* SeZn, Al(Zn), charge +1: r2SCAN displacement of Al from the lattice site 0.00 Å